r2SCAN predicts that HfAsH (No. 187) has an average Bader volume per Hf atom of 12.4 Å³, an average Bader volume per As atom of 22.3 Å³ and an average Bader volume per H atom of 5.7 Å³.